First-principles data

formula; case; method; remark; result
zincblende Si0.5Ge0.5; O in an interstitial position adjacent to H in an interstitial position, an ordered alloy, charge +1, atom: O with 1 H at 0.98 Å, 1 Si at 1.73 Å and 1 Ge at 1.94 Å, part of the defect; PBEsol ΔSCF on r2SCAN geometries; "such values missed their lab check; one k-point can split like atoms by about 0.3 eV"; core-level O 1s binding-energy shift (relative to interstitial O at charge 0) 2.78 eV
mercury–thallium neutral-atom pair in isolation; lowest-energy electronic solution found, vs. two non-interacting atoms; scalar-relativistic PBE0; "not checked against measurements; lacks spin-orbit coupling, which matters here"; "interaction energy (2 Å apart) 5.929 eV; interaction energy (2.2 Å apart) 2.329 eV; interaction energy (2.4 Å apart) 0.772 eV; interaction energy (2.6 Å apart) 0.119 eV; interaction energy (2.8 Å apart) -0.130 eV"